Calculated properties

Calculations on adsorbed H$_2$ on IrAl(110) (mixed Al/Ir termination, H precoverage 11.7 nm⁻²) (simulation cell of 1.02 nm² in the surface plane) with r²SCAN+rVV10//rev-vdW-DF2 (remark: the same calculation in rev-vdW-DF2 missed its lab check on clean surfaces; it may split as it lands) yield a weakening of adsorption relative to the clean surface (positive if weaker) of -0.01 eV.
With GGA-PBEsol, we obtain for a 5-atom Sn cluster on bare C54 TiSi$_2$, (001) face (best structure from the search, no reaction with the substrate) (remark: the same calculation in r2SCAN+rVV10 missed its lab check; rests on an intact structure that is metastable against reacting with the surface; the thin slab distorts; the surface is metastable, as it has a lower form) a cluster binding energy per atom vs. separated adatoms on the surface (positive = bound) of -0.05 eV, an energy to remove one atom from the cluster as an isolated adatom of -0.01 eV and a fragmentation energy into adsorbed clusters of 3 and 2 atoms of 0.02 eV.
Calculations on Er on Ga's site in zinc-blende GaP in F-43m with DD-RSH-CAM (remark: a further charge may be stable) yield an only thermodynamically stable charge state of 0.00 e.
With RPBE//rev-vdW-DF2, we obtain for the reaction HCHO* → CH2* + O* on Ru(0001) precovered with 1.3 dmbd per nm² (1.59 nm² cell, dmbd: 2,3-dimethylbutadiene) (remark: not checked against measurements) an energy change of the surface reaction, each species adsorbed on its own of -1.10 eV.
Calculations on SiH$_3$SiH$_2$ adsorbed on a CoSi$_2$(111) slab, Si-terminated and precovered with 2.7 Cp per nm² (simulation cell of 1.49 nm² in the surface plane) with r²SCAN+rVV10//rev-vdW-DF2 (remark: the same calculation in rev-vdW-DF2 missed its lab check on clean surfaces; the layer rearranges into a higher form than its reference, and a lower one may exist; a bond is so stretched that an adsorbate may be little more than its pieces; the search may have missed a lower arrangement of the layer; the clean surface was searched harder than the layer; the clean surface's cell may differ in width) yield a weakening of adsorption relative to the clean surface (positive if weaker) of 1.45 eV.
With RPBE//rev-vdW-DF2, we obtain for the reaction Hf(N(CH3)2)3N* + H* → Hf(N(CH3)2)2N* + HN(CH3)2* on Hf/N-terminated HfN(100) (remark: this method puts whole depositions too far uphill) an energy change of the surface reaction, each species adsorbed on its own of 1.03 eV.
Calculations on ordinary-density a-SiO$_2$ from a bond-switching model, with one extra Co atom (E$_F$ at midgap) with r²SCAN (remark: not checked against measurements; the glass is a bond-switching model) yield a most stable charge state of 1 e.
Calculations on a Zn atom (neighbours O at 1.94, 1.94 and 2.06 Å; H at 1.58 Å; nearest metal Zn at 2.87 Å; 1.58 Å from the defect) at interstitial H (charge -1; as H on metal; nearest metals Zn at 1.6 Å, In at 2.0 Å, Zn at 2.7 Å, Zn at 2.8 Å and Zn at 3.1 Å) in a-In–Ga–Zn–O with cation ratio In:Ga:Zn = 4:2:3 with HSE06 on r²SCAN geometries (remark: such values missed their lab check; a learned potential made the glass; usually not the lowest form at this charge; includes a lasting rearrangement of the glass; the sign means little, as η is near 1) yield a nuclear quadrupole coupling constant C_Q of ⁶⁷Zn of -16.4 MHz and an EFG tensor asymmetry of 0.93.
Calculations on the band of the antisymmetric Mo-O stretch of O bonded to Mo (one mode per cell) at the reacting site before the step O-H* + O-MoO2Cl* → (O)2MoO2* + HCl (earlier: MoO2Cl2 binds at O-H and loses Cl as HCl) on amorphous InGaZnO$_4$ with 6.9 OH/nm² (lateral cell size 1.2 nm²) with GGA-PBEsol (remark: not checked against measurements; one small patch, and a learned potential made the glass; rough, from few k-points) yield an in-plane infrared intensity I$_x$ + I$_y$ per cell of 460 km/mol.
Calculations on the aqueous cleavage of the Si-C bond of Si(OH)2-CH2 in the ring Si(OH)2CH2(SiH2CH2) (a cluster model of SiC or SiCO) by acid hydrolysis with H3O⁺ (direct reaction in 1 M etchant without forming an adduct, 3 extra explicit solvent waters) with ωB97M-V/C-PCM//B3LYP-D4 (remark: this method missed its lab check; probably too high, as the hydronium must stay beside the bond) yield a free energy of activation ΔG$_{act}$ (25 °C, max. rise from reactants or any prior minimum) of 111.8 kJ mol⁻¹ and a log10 of the per-bond transition state theory rate in s⁻¹ at 25 °C in 1 M etchant of -6.8.
With ωB97M-V/SMD//B3LYP-D4 with no outer waters, we obtain for the monocation [Ir(C$_2$O$_4$)(H$_2$O)$_4$]⁺ in water solution (octahedral, singlet, ligand bound by 2 carboxyl O; ligand, in any protonation state: oxalate) an IAO-derived charge on the iridium atom of 1.37 e, an IAO charge on the oxalate ligand of -1.32 e, an IAO group charge averaged over the water ligands of 0.24 e and an IAO charge on the most positive H of 0.453 e.
With LC-ωPBE-D3(BJ)/SMD//B3LYP-D4, we obtain for the oxidation by aqueous H$_2$SO$_5$ of the Si–Si bond in silicon modeled as a SiF$_3$–SiH$_3$ cluster (3 more explicit waters, c(etchant) = 1 mol/L, etchant preassembled, oxidation in multiple steps) (remark: this method missed its lab check; the change with temperature is unreliable) a log₁₀(k$_{TST}$/s⁻¹) per bond (80 °C, [preassociated etchant] = 1 M) of -1.6 and a log₁₀(k$_{TST}$/s⁻¹) per bond (130 °C, [preassociated etchant] = 1 M) of -1.0.
Calculations on B on Ge's site next to S on Ge's site in diamond-cubic Ge in Fd-3m (at the measured lattice, charge +1, atom: S with 3 Ge at 2.43 Å and 1 B at 3.10 Å, part of the defect) with r²SCAN yield a QTAIM atomic charge of S in the ground state of -0.75 e.
With r²SCAN, we obtain for an In atom (with a share of the trapped electrons; neighbours O at 2.14, 2.18, 2.25 and 2.31 Å; nearest metal Ga at 2.71 Å; 1.82 Å from the defect) at an O vacancy (charge 0; the missing O was bonded to 1 In and 2 Ga; nearest metals Ga at 1.7 Å, In at 1.8 Å, Ga at 2.4 Å, Ga at 3.4 Å and Ga at 3.4 Å) in a-In-Ga-O (cation ratio In:Ga = 1:2) (remark: such values missed their lab check, which had only other elements; a learned potential made the glass; it may ionize in a larger cell) a ¹¹⁵In C_Q of -232 MHz and an EFG tensor asymmetry of 0.78.
Calculations on the reaction N-SiH2(NHtBu)* + NH2 → N-SiH2(NH2)* + NHtBu (ligand's substitution by a radical; following N-H* + SiH2(NHtBu)2 → N-SiH2(NHtBu)* + tBuNH2; the grafted Si is bonded to one NH of the surface) on β-Si$_3$N$_4$(0001) bearing 6.0 NH$_2$ groups and 6.0 NH groups per nm² (1.50 nm² slab cell) with transition-state theory on rev-vdW-DF2//r²SCAN+rVV10 (remark: not checked against measurements; a barrierless path may exist) yield a common logarithm of the barrier-crossing frequency per free site, in s⁻¹, from the gas at 1 Torr and 100 °C of 5.1, a common logarithm of the barrier-crossing frequency per free site, in s⁻¹, from the gas at 1 Torr and 200 °C of 4.5, a common logarithm of the barrier-crossing frequency per free site, in s⁻¹, from the gas at 1 Torr and 300 °C of 4.1 and a common logarithm of the barrier-crossing frequency per free site, in s⁻¹, from the gas at 1 Torr and 400 °C of 3.9.
With DD-r²SCAN, we obtain for Te substituting for O (TeO) in wurtzite ZnO (total magnetic moment 0 μB for q = +4 and 1 μB for q = +3, metastable configuration at q = +3) (remark: the same atoms are lower as another defect; one charge is never the lowest (negative U); an unsure charge correction) a ΔQ in the one-dimensional configuration coordinate diagram (+4/+3) of 9.00 amu^½ Å and a largest atomic displacement between the +4 and +3 charge states of 0.80 angstrom.